Calculated properties

Task: estimate the r2SCAN+rVV10 result for Ca2SnBi2 (P63/mmc).
Answer: R at λ = 450 nm 46 %, R at λ = 550 nm 46 %, R at λ = 633 nm 57 % and R at λ = 650 nm 58 %